Computed values

| Formula | System | Functional | Remark | Φ$_{coated}$ − Φ$_{uncoated}$ [eV] |
|---|---|---|---|---|
| bare Cu(100) surface | ordered monolayer of the thiol C8H18S (R-SH → RS* + ½ H2, R = octyl), grafting density 5.26 molecules/nm², 2 per simulation cell | rev-vdW-DF2 | this kind of calculation missed its lab check; without the metal adatoms that real thiolates bind; such changes were mostly too negative | -1.75 |